the gas-phase reaction ZrF4 + H2O → ZrF3(OH) + HF by PBE0-D3(BJ) -> transition-state imaginary wavenumber (magnitude) 364 cm^-1, r‡(O···H), breaking 1.292 Å, r‡(Zr···F), breaking 2.261 Å, r‡(F···H), forming 1.073 Å, r‡(Zr···O), forming 2.070 Å
gallium phosphide (GaP) [#216], Ga-site Sc at the (111) ISF, 0 charge state, referenced to the corresponding site in the bulk by HSE06 on r2SCAN geometries (VASP) (remark: not checked against measurements) -> site energy at 0.4 Å from the fault center toward the cation face (hexagonal stacking) -0.105 eV, relative defect energy ΔE at a hexagonal (h) site 2.8 Å from the fault mid-plane towards the anion-polar face -0.049 eV
clean (100) surface of silicon with p(2×2) ordering of buckled dimers, O atom (bonded to C and Si; one of 3 alike) of intact adsorbed Si(OEt)4, surface coverage 0.85 nm⁻² by r2SCAN+rVV10 (remark: at best metastable, as a reacted form is lower) -> r(O-C) 1.44 Å, r(O-Si) 1.60 Å, z − z(top heavy atom of the adsorbate-free surface) 3.7 Å
gaseous GaMe2(OPh), name: dimethyl(phenoxo)gallium by binary-encounter-Bethe (BEB) theory on Hartree-Fock orbitals with an ωB97M-V threshold (remark: not checked against measurements) -> total ionization cross section at an incident electron energy of 10 eV 0.617 Å², total ionization cross section at an incident electron energy of 12 eV 1.51 Å², total ionization cross section at an incident electron energy of 15 eV 3.37 Å², total ionization cross section at an incident electron energy of 20 eV 8.01 Å², total ionization cross section at an incident electron energy of 30 eV 14.9 Å², total ionization cross section at an incident electron energy of 50 eV 21.0 Å²
amorphous Ta₂O₅ film surface with an areal OH density of 4.7/nm², reaction O-[C4H12NSi]* + HfCl4 → O-HfCl3* + [C4H12NSi]Cl at a full inhibitor layer of bis(dimethylamino)dimethylsilane (bound by SiMe2(NMe2)2 + H* → SiC4H12N* + C2H7N; 3.1 per nm²), less one molecule per cell,, 1.27 nm² supercell by r2SCAN+rVV10 (remark: not checked against measurements; one patch of a glass that a learned potential made; the slab has a lower form) -> transition-state energy relative to the separated reactants 0.70 eV, E(adsorbed products) − E(separated reactants) -0.61 eV
AlCl₃ on the 2×1 Ge(100) surface, each dimer half OH- and half H-terminated, with the OH ends all on one side of the row, associative (non-dissociative) adsorption at 0.78 nm⁻² by r2SCAN+rVV10 -> slab deformation energy 0.36 eV, adsorbate distortion energy 0.57 eV, interaction term of the adsorption energy, with adsorbate and surface in their deformed geometries -3.30 eV, nonlocal dispersion component of E_ads -0.34 eV, ΔZPE of adsorption 0.03 eV, highest harmonic wavenumber of the adsorbate 658 cm^-1
gaseous CF3OCH3, name: methyl trifluoromethyl ether by r2SCAN-D4//ωB97X-D3(BJ) (remark: this method's mean absolute error is over its lab check's limit) -> vertical ionization potential 11.83 eV
dissociation step *CCHCH₂CCCHCHC → *CCH₂CHC + *CCHCHC on the (211) facet of Rh by harmonic transition-state theory on optB88-vdW//rev-vdW-DF2 (remark: the same calculation in rev-vdW-DF2 missed its lab check on barriers) -> log10 of the rate constant of the forward reaction in s⁻¹ at 200 °C -4.6, log10 of the rate constant of the forward reaction in s⁻¹ at 300 °C -1.5, log10 of the rate constant of the forward reaction in s⁻¹ at 400 °C 0.7, log10 of the site-normalized backward rate constant in s⁻¹ at unit coverages, 300 °C -1.8
wurtzite GaN with 41.7% Sc on the cation sublattice, (0001)-oriented film at 0% biaxial strain, single Ga₂₈Sc₂₀N₄₈ special quasirandom structure by GGA-PBEsol (remark: the same calculation in HSE06 missed its lab check) -> calculated energy gap (counting any defect levels) 2.58 eV
wurtzite AlN with Mg on 16.7% of the cation sites and Si on 16.7% of the cation sites, stress-free, one quasi-random Al32Mg8Si8N48 cell, uniform polarization reversal through the layered hexagonal structure by DFT-LDA (remark: the same calculation in r2SCAN+rVV10 missed its lab check; real films switch at far lower fields) -> forward intrinsic coercive field (maximum-slope estimate from the switching path) 29.3 MV/cm, intrinsic coercive field from the maximum slope of the switching path, backward 29.2 MV/cm
gas-phase ion-pair formation e⁻ + Ti(NH2)(NMe2) → Ti(NMe2)⁺ + NH2⁻ + e⁻ by ωB97M-V//ωB97X-D3(BJ) (remark: not checked against measurements; a structure keeps a stray imaginary mode) -> 0 K thermochemical threshold energy 9.19 eV
baddeleyite (zirconium dioxide), oxygen–zirconium divacancy (VO–VZr), charge -3, spin 1/2, on the O site with 3 Zr at a mean 2.09 Å, about C1 symmetry, nucleus: O with 4 Zr at 2.12 to 2.28 Å, 4.93 Å from the atom with the most spin by HSE (remark: the sign means little, as η is near 1) -> ¹⁷O CQ -0.80 MHz, η 0.90
Si₀.₅Ge₀.₅(100)-(2×1):H with one H per dimer atom, Hf atom (bonded to 4 Cl and H) of intact adsorbed HfCl4, surface coverage 0.82 nm⁻² by r2SCAN+rVV10 (remark: one random arrangement of the alloy) -> smallest bond length d(Hf–Cl) 2.30 Å, longest Hf-Cl bond distance 2.32 Å, r(Hf-H) 2.31 Å, z − z(top heavy atom of the adsorbate-free surface) 3.1 Å
nitrogen–nickel neutral-atom pair in isolation, lowest electronic state found, unrestricted calculation by scalar-relativistic r2SCAN -> spin-squared expectation value ⟨S²⟩ at 0.125 Å 0.76, spin-squared expectation value ⟨S²⟩ at 0.15 Å 0.77, spin-squared expectation value ⟨S²⟩ at 0.2 Å 0.77, spin-squared expectation value ⟨S²⟩ at 0.25 Å 0.77, spin-squared expectation value ⟨S²⟩ at 0.3 Å 0.77, spin-squared expectation value ⟨S²⟩ at 0.35 Å 0.77
amorphous InZnO_x (In/Zn = 5/1), O atom (bonded to 3 In at 2.03 to 2.07 Å), defect-free, melt-quenched sample 2 by r²SCAN (remark: such values missed their lab check; a learned potential made the glass) -> electric quadrupole coupling constant C_Q of the O-17 nucleus 5.38 MHz, quadrupole asymmetry parameter η 0.43
atomic F adlayer on Al-terminated Al₃Ta(110), surface cell area 1.4 nm² by rev-vdW-DF2 (remark: not checked against measurements; the surface itself rearranges) -> mean formation energy per adsorbate at 10.8 per nm², against F₂(g) -4.38 eV